DFT results

r2SCAN gives Ca₂Cu₄GeP₃ (No. 115) an electrons per atom (filled shells, Cu 3d) of 9.7, a band centre from the Fermi level (filled shells, Cu 3d) of -3.46 eV, an electrons per atom (filled shells, Ge 4s) of 1.7, a band centre from the Fermi level (filled shells, Ge 4s) of -8.35 eV, an electrons per atom (filled shells, Ge 4p) of 3.1 and a band centre from the Fermi level (filled shells, Ge 4p) of -3.78 eV.